Compound; Symmetry; System; Functional; Remark; Result
the reaction Mo(CH2CHCH2)Cp(CO)2* → Mo(CH2CHCH2)Cp(CO)* + CO* on Mo(110); -; -; rev-vdW-DF2; this method puts whole depositions too far uphill; ΔE_rxn (species adsorbed separately) -0.02 eV
F⁻-induced Si–C bond scission in Si(OH)F2–CH3 (low-k SiCOH cluster model) in aqueous solution; -; 1 M etchant, 3 more waters treated explicitly, associative channel; ωB97M-V/SMD//B3LYP-D4; this method missed its lab check; "ΔE_elec of the reactant complex vs. separated reactants -46.3 kJ/mol; electronic energy of TS1 (Si–F bond formation) relative to the isolated reactants -35.5 kJ/mol; electronic energy of the intermediate adduct with respect to the isolated reactants -62.7 kJ/mol; electronic energy of the second transition state relative to the separated reactants (Si-O forms, Si-C breaks and H transfer) 81.4 kJ/mol; E_elec(PC) rel. to isolated reactants -160.9 kJ/mol"
gas-phase reaction e + W(NH3) → W⁺ + NH3 + 2e; -; -; B2GP-PLYP-D3(BJ)//ωB97X-D3(BJ); not checked against measurements; Eth (thermochemical, 0 K) 8.72 eV
wurtzite AlN with Zn on 6.25% of the cation sites and compensating vacancies on 2.08% of the N sites; -; stress-free, one quasi-random Al45Zn3N47 cell; DFT-r2SCAN; the same calculation in r2SCAN+rVV10 missed its lab check; "εxx^∞ (x ⊥ c) 4.31; ε∞ parallel to c 4.56"
single Y atom on S-deficient freestanding monolayer 1T-SnS2, one S atom removed from the top surface; -; -; r2SCAN+rVV10; this method missed its lab check; "Eb at the lowest-energy site, relative to the free atom (positive = bound) 8.10 eV; ETS − E_free atom for penetration through the sheet -5.37 eV; adsorption energy at the most stable site relative to bulk Y, negative if more stable than the bulk -3.76 eV; relative energy of the pass-through transition state (zero: Y atom in its bulk) -1.03 eV; energy of the lowest-energy site referenced to the adatom on the pristine sheet -2.19 eV; energy at the top of the pass-through path measured from the adatom state on the pristine monolayer 0.53 eV"
reaction MoF6* + Si* → MoF5* + SiF* on Si-terminated hexagonal MoSi2(10-11); -; -; r2SCAN+rVV10//rev-vdW-DF2; "the same calculation in rev-vdW-DF2 missed its lab check; the surface itself rearranges; a lower path, on which other bonds change too, may exist; only an estimate, as no saddle converged; further bonds break past the saddle"; energy barrier measured from the isolated adsorbed reactants 1.12 eV
hexagonal GaN (P63mc) in which Ge substitutes for 2.08% of the N (dopant concentration 9.2×10²⁰ cm⁻³); -; neutral dopants on a regular lattice, r2SCAN cell of the dopant-free crystal, SOC off; TASK on r2SCAN geometries; "not checked against measurements; one dopant per cell can't show mixed charge states"; number of free charge carriers in the host bands per impurity atom 0.00
the gas-phase reaction BiH2I → BiH + HI; -; -; ωB97M(2)//ωB97M-V; "not checked against measurements; the products need a change of spin"; ΔH‡ (298 K), one step 139.2 kJ/mol
bare Si(111)-(2×2) surface with adatoms; -; reaction As2(g) → As2* (adsorption of a growth species), slab model with a 1.54 nm² lateral cell; rev-vdW-DF2//r2SCAN+rVV10; "not checked against measurements; a bond of the slab itself opens; includes a rearrangement of the surface"; reaction energy for adsorption (negative if exothermic) -2.98 eV
low-density amorphous InGaZnO4 (4.75 g/cm³); -; "Zn atom (bonded to 4 O; 3.92 Å from the defect) at an O vacancy (charge +2; the missing O was bonded to 1 In and 3 Zn; nearest metals In at 2.0 Å, Zn at 2.0 Å, Zn at 2.3 Å, Zn at 3.1 Å and Zn at 3.2 Å)"; DFT-r2SCAN; "not checked against measurements; a learned potential made the glass; without the cell's charged background, about 0.2 eV higher per unit of positive charge; with the core hole its sign may differ"; "initial-state ΔBE(Zn 1s) vs. the Zn mean in the defect-free film -0.13 eV; ΔEB(Zn 1s, initial state) with respect to the same site in the defect-free cell 0.01 eV"
gas-phase reaction MoF5(NCO) → MoF5 + NCO; -; -; CCSD(T)//PBE0-D3(BJ); not checked against measurements; BDE at 298 K 230.6 kJ/mol
isolated neutral Rb–La atom pair; -; lowest-energy state found, with respect to the isolated atoms; scalar-relativistic r2SCAN; "not checked against measurements; r2SCAN's free La atom has a configuration that isn't the lowest in CCSD(T)"; "interaction energy ΔE_int at 3 Å -0.136 eV; interaction energy ΔE_int at 3.25 Å -0.370 eV"
CH2C(O)O* dissociation to CH2CO* + O* at the (111) surface of copper; -; -; optB88-vdW//rev-vdW-DF2; not checked against measurements; ΔE_rxn (species adsorbed separately) 1.01 eV
Fd-3m Si_(1−x)Te_x with x = 1.56% (7.7×10²⁰ substitutional Te atoms per cm³); -; neutral dopants on a regular lattice, r2SCAN cell of the dopant-free crystal, SOC off; TASK on r2SCAN geometries; not checked against measurements; "E(lowest split CBM level, doped) − E_CBM(undoped) -0.222 eV; spectral weight (split conduction band edge, lowest level) 74 %; E(2nd-lowest split CBM level, doped) − E_CBM(undoped) -0.029 eV; spectral weight of the second-lowest CBM-derived level 9 %; energy change from undoped to doped crystal for the third-lowest sublevel of the conduction band minimum 0.317 eV; spectral weight of the third-lowest level into which the conduction band edge splits 13 %"
Mg and Si co-doped wurtzite Al0.67Sc0.33N (8.33% and 8.33% of cation sites, respectively); -; single-domain, fully relaxed Al24Sc16Si4Mg4N48 supercell, one special quasi-random structure; DFT-r2SCAN; the same calculation in r2SCAN+rVV10 missed its lab check; "piezoelectric charge constant d33 23.2 pm/V; piezoelectric charge constant d31 -8.3 pm/V; piezoelectric charge constant d15 -2.5 pm/V; clamped-film piezoelectric coefficient d33,f along c 12.54 pm/V"
AsIn; No. 216; Zn substituting for In at the (111) coherent twin boundary, rotation twin, q = -1; HSE06 on r2SCAN geometries; not checked against measurements; "dopant segregation energy at the site closest to the fault plane, taken from the side of the polar fault with the lower dopant energy, negative values meaning segregation is favored 0.016 eV; dopant segregation energy at the most favorable site near the fault, taken from the side of the polar fault with the lower dopant energy, negative values meaning segregation is favored -0.001 eV"
gas-phase reaction SiF3(NHMe) → SiHF3 + HN=CH2; -; -; r2SCAN-D4//PBE0-D3(BJ); not checked against measurements; ΔH‡ (298 K), one step 325.5 kJ/mol
the reactant complex of the gas-phase ligand exchange NiCp2 + Al(CH3)3 → Ni(CH3)Cp + Al(CH3)2Cp; -; triplet; ωB97X-D3(BJ); -; "S − ΣS(free reactants) at 298 K, 1 bar -148.4 J/(mol K); overall charge on the first reactant's atoms by Hirshfeld (stockholder) partitioning 0.08 e; sum of atomic spin populations over the first reactant 2.00"
aqueous [ScF(OH)(H2O)4]⁺; -; octahedral, singlet; ωB97M-V/SMD//B3LYP-D4 with no outer waters; -; "Sc charge in Knizia's intrinsic atomic orbital scheme 1.43 e; F ligand charge (IAO) -0.61 e; partial charge on the hydroxide ligand from intrinsic atomic orbital analysis -0.51 e; average IAO charge per water ligand 0.17 e; IAO partial charge of the most positively charged hydrogen atom 0.442 e"
wurtzite AlN; P63mc; interstitial C, charge +2, no free-carrier scattering, 1e20 defects/cm³, averaged over directions; HSE06 (partly with r2SCAN force constants) + T-matrix and Boltzmann transport; "the same calculation in r2SCAN missed its lab check on dopants that give free carriers; the defect's scattering is probably a little low; from a small supercell, whose images affect the defect strongly; rough, as a distortion around the defect is nearly unstable"; "suppression of the phonon thermal conductivity at 300 K 70 %; thermal resistivity increment ΔW (300 K) 6.9 m K/kW"
the reaction RhCp(CO)2(g) + 10 HCOOH(g) → Rh(s) + 17 CO(g) + 15/2 H2(g) + 5 H2O(g); -; -; RPBE//rev-vdW-DF2; this method missed its lab check, putting depositions too far uphill; "E_elec(products) − E_elec(reactants) 14.26 eV; reaction free energy at 200 °C with each gas at 1 bar -0.72 eV; reaction free energy at 300 °C with each gas at 1 bar -3.32 eV; reaction free energy at 400 °C with each gas at 1 bar -5.94 eV"
the reaction SiH2Cl2* → SiH2Cl* + Cl* on Si-terminated CoSi2(111) precovered with 16.1 Si per nm²; -; 1.12 nm² cell; rev-vdW-DF2; -; "transition-state Cl–Si bond length for the bond being broken 2.22 Å; rigid-slab imaginary frequency at the first-order saddle point, given as a positive number 122 cm^-1; q_ads(TS), net Bader charge -0.33 e; change in forward activation energy on including zero-point energy -0.03 eV"
cadmium-doped InP (F-43m) with a dopant concentration of 6.1×10²⁰ atoms/cm³ (3.12% of the indium replaced); -; ordered neutral dopants, r2SCAN+rVV10 lattice parameters of the pristine host, spin-orbit coupling neglected; HSE06 on r2SCAN geometries; not checked against measurements; EV − EF (undoped host with the same number of holes in jellium) 0.185 eV
hydrogenated amorphous silicon carbonitride (SiCN:H) with 39% H (modelled as Si36N22C28H54); -; reaction Si-C + H2 → Si-H + H-C of one molecule with one Si-C bond, mean over 3 typical bonds; r2SCAN+rVV10; "this method missed its lab check on reaction energies; the glass is a bond-switching model"; ΔE_rxn (vs. free molecule + empty glass, negative = favourable) 1.52 eV
bare Ru(0001); -; "(2,4-dimethylpentadienyl)(ethylcyclopentadienyl)ruthenium adsorbed on a full inhibitor layer of butanal (bound by butanal → C4H7O* + ½ H2; 3.8 per nm²), 1.57 nm² cell, gas at 10 Pa"; transition-state theory on optB88-vdW//r2SCAN+rVV10; "not checked against measurements; with estimated vibrations"; log10 of the equilibrium site occupancy (fraction of sites) by the intact molecule at 250 °C, neglecting reactions -7.6
alpha-Al2O3; -; point defect W_Al, lowest formation energy configuration for each q; DD-r2SCAN; "the supercell may bias an open shell's anisotropy; not checked against measurements"; "linear strain dependence of the formation energy under in-plane biaxial tension on (001), defect charge +2, Fermi level pinned at the valence band edge -76 meV/%; minimum ∂E_form/∂ε over orientations, uniaxial tension along [100] with lateral relaxation, charge state +2, Fermi level at Ev -47 meV/%; formation energy change per unit tensile strain under [100] uniaxial stress, highest value over orientations, q = +2, EF at the valence band maximum 0 meV/%"
interstitial H near the interface of pseudomorphic Si0.5Ge0.5 on Si(001); -; 8.1 Å into the Si0.5Ge0.5 from interface 1, bonded to 1 Ge + 1 Si at charge +1, bonded to 1 Si at charge -1; DFT-HSE06; "one site in one model; this method missed its lab check"; "E(+1/-1) − EV, with EV of Si0.5Ge0.5 0.26 eV; CTL (+1/-1) depth below the Si0.5Ge0.5 CBM 0.48 eV; Fermi energy relative to the Si VBM at which charge states +1 and -1 are equally stable 0.77 eV; separation of the Si conduction-band bottom from the +1/-1 charge-state transition level, E_CBM − ε 0.36 eV"
gaseous ZnPh2⁺; -; doublet, cation of: diphenylzinc; ωB97X-D3(BJ); -; ZPVE 4.906 eV
amorphous HfO2 with 6.7 OH per nm²; -; "reaction O-[C3H9Si]* + Hf(NMe2)4 → O-Hf(NMe2)3* + [C3H9Si]NMe2 (Hf(NMe2)4 = tetrakis(dimethylamido)hafnium) at a full inhibitor layer of hexamethyldisilazane (bound by SiMe3(NHSiMe3) + H* → SiC3H9* + SiC3H11N; 2.5 per nm²), less one molecule per cell,, 1.19 nm² cell"; r2SCAN+rVV10; "not checked against measurements; from a constrained structure, not a true saddle; one patch of a glass that a learned potential made; other bonds change too"; "TS energy relative to separated reactants -0.20 eV; activation energy from the adsorbed state 0.83 eV"
a-In–Ga–Zn–O with cation ratio In:Ga:Zn = 2:1:1; -; O atom (bonded to 3 In and 1 Ga at 1.85 to 2.61 Å), sample 2, generated by quenching, no defect introduced; LAK on r2SCAN geometries; "such values missed their lab check; a learned potential made the glass"; nuclear quadrupole coupling constant C_Q of ¹⁷O 4.30 MHz
the second transition state in the aqueous cleavage of the Si-Si bond of Si(SiH3)(PH2)(OH)-SiH3 (a cluster model of silicon with phosphorus) by HF2⁻; -; "3 further explicit waters, etchant at 1 mol/L, associative path; at this point: Si-Si breaks and 3 H transfers"; ωB97M-V/SMD//B3LYP-D4; -; "Si-Si Wiberg bond order (bond to the leaving group) 0.10; partial charge on the central Si from IAO population analysis 1.21 e; IAO charge q(Si) of the leaving atom -0.28 e"
tricarbonyl(2,3-dimethylbutadiene)ruthenium adsorbed on amorphous Si3N4 with 4.3 NH2 and 4.3 NH per nm²; -; molecular adsorption, coverage 0.86 nm⁻²; RPBE-D3//r2SCAN+rVV10; "not checked against measurements; one small patch, and a learned potential made the glass; the surface is metastable, as it has a lower form"; adsorption energy, negative when adsorption is favourable -0.74 eV